[LDA] L12 MgAg3, (111) face, film thickness 4.7 Å: N(E) within ~0.2 eV of E_F = 0.345 states/eV per atom
[r2SCAN] trigonal platinum diantimonide (space group P-3m1): N(E) within ~0.2 eV of E_F = 0.552 states/eV per atom, average v_F = 9.057 10⁵ m/s